DFT results

We ran DFT-HSE06 on a S substitutional on O neighboring a Zr substitutional on Ga in beta-Ga2O3 (space group C2/m) (remark: S_O–Zr_Ga(+5) may not be converged; the host may rearrange around S_O–Zr_Ga(+5)) and found that its metastable transition level above valence band (+5/+4) is 1.49 eV and its metastable transition level below conduction band (+5/+4) is 2.69 eV.
When a Si substitutional on Hf neighboring a Sr substitutional on Hf in polar orthorhombic HfO2 (space group Pca2_1) is calculated with DFT-r2SCAN, the metastable transition level above valence band (-1/-2) is 0.70 eV and the metastable transition level above valence band (-2/-3) is 4.88 eV.